[HSE06 hybrid DFT] near-interface H_i at the Al₀.₂₅Ga₀.₇₅N(0001)/Al₂O₃ interface, 2.4 Å into the amorphous Al2O3 from interface 1, the Ga face, (0001), of Al0.25Ga0.75N against Al2O3, bonded to 1 O at charge +1, bonded to 3 Al at charge -1 (remark: one site in one model; its depth differs with its charge; this method missed its lab check): +1/-1 trap level above the Al₀.₂₅Ga₀.₇₅N valence band edge = 3.05 eV, energy from the +1/-1 defect transition level up to the Al₀.₂₅Ga₀.₇₅N CBM = 0.66 eV, trap energy ET − EV for the +1/-1 transition, with respect to the a-Al₂O₃ valence band = 3.47 eV, EC − Et (+1/-1, a-Al₂O₃) = 1.97 eV
[HSE06 hybrid DFT] near-interface Si dangling bond backed by three N, Si₃N₄ on the polar faces of Al₀.₂₅Ga₀.₇₅N, 5.1 Å into the amorphous Si3N4 from interface 2, the N face, (000-1), of Al0.25Ga0.75N against Si3N4 (remark: one site in one model; this method missed its lab check): +1/0 trap level above the Al₀.₂₅Ga₀.₇₅N valence band edge = 1.84 eV, energy from the +1/0 defect transition level up to the Al₀.₂₅Ga₀.₇₅N CBM = 1.88 eV, trap energy ET − EV for the +1/0 transition, with respect to the a-Si₃N₄ valence band = 1.15 eV, EC − Et (+1/0, a-Si₃N₄) = 3.29 eV
[TASK] H_i near the SiO₂/Al₀.₂₅Ga₀.₇₅N interface, both polar faces of Al₀.₂₅Ga₀.₇₅N, 4.8 Å into the Al0.25Ga0.75N from interface 2, the N face, (000-1), of Al0.25Ga0.75N against SiO2, bonded to 1 N at charge +1, bonded to 2 Al + 1 Ga at charge -1 (remark: one site in one model; the same calculation in HSE06 missed its lab check): +1/-1 trap level above the Al₀.₂₅Ga₀.₇₅N valence band edge = 2.51 eV
[HSE06 hybrid DFT] an N vacancy near the interface of pseudomorphic Al0.25Ga0.75N on GaN(0001), 4.1 Å into the Al0.25Ga0.75N from interface 2, the N face, (000-1), of GaN against Al0.25Ga0.75N, at a site bonded to 1 Al + 3 Ga (remark: one site in one model; a metastable level; this method missed its lab check): +2/+1 trap level above the Al₀.₂₅Ga₀.₇₅N valence band edge = 0.62 eV, energy from the +2/+1 defect transition level up to the Al₀.₂₅Ga₀.₇₅N CBM = 3.10 eV